Computed values

| crystal | space group | case | lab value | theory | remark | result |
|---|---|---|---|---|---|---|
| AuTl2Sn3 | P-3m1 | - | - | r2SCAN meta-GGA | - | compression modulus 37 GPa |
| InZn3CuS5 | C2221 | - | - | r2SCAN+rVV10 | - | shear modulus of elasticity 32 GPa; Young modulus 84 GPa |
| Co4Au5 | I4/mmm | (211) surface | - | r2SCAN meta-GGA | - | work function 4.7 eV |
| Ba8Zn15SnO24 | Fmm2 | (110) surface | - | r2SCAN meta-GGA | perhaps lowered by a distortion | surface energy γ 1.0 J m⁻² |
| alpha-Ti | P63/mmc | (11-22) surface | Ti (P63/mmc): mean surface energy = 1.7 J/m² | r2SCAN+rVV10 | - | surface energy γ 2.5 J m⁻² |
| Cu3Ti(110) | Fm-3m | - | - | r2SCAN+rVV10 | - | work function 4.5 eV |
| Mn3Ni2O8(100) | C2/m | - | - | DFT (PBEsol) | - | surface energy γ 0.5 J m⁻² |
| Bi3SbTe6 | P21/m | - | - | HSE06 hybrid DFT | - | formation enthalpy -0.2 eV/atom |
| CuPr4S3 | I4/mmm | - | - | r2SCAN meta-GGA | - | shear modulus of elasticity 41 GPa; Young modulus 105 GPa |
| BeCdSe2 | I-42d | - | - | the study of doping limits (r2SCAN, against HSE06's band edges) | - | E_pin(p-type) − E_VBM -0.38 eV; n-type Fermi-level limit below E_C 0.182 eV |
| Y3CBi | Cmmm | - | - | r2SCAN meta-GGA | - | crystal density 6.66 g/cm3; formation energy with respect to competing phases -4 meV/atom; atomization energy per atom 5.16 eV/atom; total DOS at the Fermi energy 0.50 per eV per atom |